DFT results

With optB86b-vdW on r2SCAN geometries, we obtain for the neutral silicon vacancy ($\mathrm{V_{Si}}$) in TiSi$_{2}$ in No. 70 (remark: not checked against measurements) a formation energy (against bulk Si) of 2.54 eV.
Calculations on a C atom (bonded to H and 2 C) of intact adsorbed acetylacetone (enol) on pristine AlN(10-10) (at a coverage of 1.08/nm²) with PBEsol ΔSCF on r2SCAN+rVV10 geometries (remark: not checked against measurements; at best metastable, as a reacted form is lower) yield a core-level C 1s binding-energy shift (relative to C bonded to H and 2 C in gaseous Hacac) of -1.25 eV.
Calculations on the aqueous conversion of [Co(H2PO4)(H2O)5]⁺ (octahedral, quartet, ligand bound by 1 phosphoryl O, protonated at phosphoryl O ×2) to [Co(H2PO4)(H2O)4]⁺ (trigonal bipyramidal, quartet, ligand bound by 1 phosphoryl O, protonated at phosphoryl O ×2) (balanced by liquid water; ligand, in any protonation state: phosphate) with PBE0-D3(BJ)/SMD//B3LYP-D4 with no outer waters (remark: not checked against measurements) yield a standard Gibbs energy change at 25 °C of 17.7 kJ/mol.
Calculations on the reaction (CH3)2NNH2* → CH3N(CH2)NH2* + H* on Rh(111) with rev-vdW-DF2 (remark: this method missed its lab check) yield an activation barrier from the adsorbed reactant of 0.70 eV and an energy of the transition state relative to the gas-phase reactant of -1.01 eV.